Calculated properties

## Be2Zn2STe3 (space group Cm), +3% biaxial strain in the (001) plane
DFT-PBEsol results
longest distance from Be to its first shell of neighbours: 2.145 Å
strain normal to the (001) plane: -2.341 %